Crystal; Space group; Case; Functional; Remark; Result
HfZrO4; Pc; F on O's site next to La on Hf's site, polar orthorhombic phase, Hf and Zr in alternate (001) planes, charge +1, spin 1/2, on the O site with 1 Hf and 2 Zr at a mean 2.11 Å, about C1 symmetry, nucleus: F with 2 Zr at 2.12 to 2.21 Å and 1 La at 2.45 Å, part of the defect, 3.41 Å from the atom with the most spin; r²SCAN on HSE06 geometries; "a lower, rearranged state exists; in a test radical the isotropic part was over 25% off the all-electron value"; "a_iso(¹⁹F) 0.29 MHz; anisotropic ¹⁹F hyperfine constant b (A∥ = a + 2b) 1.27 MHz"
monoclinic ZrO2; P21/c; F on O's site next to Hf on Zr's site, charge 0, spin 1/2, on the O site with 3 Zr at a mean 2.09 Å, about C1 symmetry, nucleus: F with 1 Hf at 2.12 Å and 2 Zr at 2.23 to 2.29 Å, part of the defect, 2.23 Å from the atom with the most spin; DD-PBE0 on HSE06 geometries; -; "a_iso(¹⁹F) 19.4 MHz; anisotropic ¹⁹F hyperfine constant b (A∥ = a + 2b) 22.7 MHz; net spin within the atom's Voronoi cell 0.045 electrons"
theta-Al₂O₃; -; fluorine–magnesium defect pair (F_O–Mg_Al), charge +1, spin 1/2, on the O site with 3 Al at a mean 1.83 Å and the Al site with 6 O at a mean 1.93 Å, about C1 symmetry, nucleus: F with 2 Al at 1.78 to 2.09 Å and 1 Mg at 2.13 Å, part of the defect, 3.11 Å from the atom with the most spin; r²SCAN on HSE06 geometries; "HSE06, which gave the structure, may spread the hole too far; in a test radical the isotropic part was over 25% off the all-electron value"; "a_iso(¹⁹F) -3.26 MHz; anisotropic ¹⁹F hyperfine constant b (A∥ = a + 2b) 0.93 MHz"
monoclinic HfO₂; P2₁/c; fluorine–lutetium defect pair (F_O–Lu_Hf), charge -1, spin 1/2, on the O site with 3 Hf at a mean 2.08 Å, about C1 symmetry, nucleus: F with 2 Hf at 2.16 to 2.22 Å, 1 Lu at 2.23 Å and 1 O at 2.48 Å, part of the defect, 2.16 Å from the atom with the most spin; DD-PBE0 on HSE06 geometries; -; "a_iso(¹⁹F) 12.7 MHz; anisotropic ¹⁹F hyperfine constant b (A∥ = a + 2b) 6.20 MHz; net spin within the atom's Voronoi cell 0.010 electrons"
4H-SiC; P63mc; Sc on Si's site next to interstitial F, 4H polytype, charge -1, spin 1/2, on the quasi-cubic site of Si, about C1 symmetry, nucleus: F with 3 Si at 1.88 to 2.14 Å and 1 Sc at 2.11 Å, part of the defect, 2.21 Å from the atom with the most spin; PBEsol on HSE06 geometries; "this charge is never the stable one; in a test radical the isotropic part was over 25% off the all-electron value"; "a_iso(¹⁹F) 16.2 MHz; anisotropic ¹⁹F hyperfine constant b (A∥ = a + 2b) 37.8 MHz"